First-principles data

1. LuNiGa2S5 (P3m1): rev-vdW-DF2 cell volume per atom 20.5 Å^3/atom
2. triclinic Nb$_{4}$K$_{2}$O$_{11}$ (P$\bar{1}$): r2SCAN incompressibility 169 GPa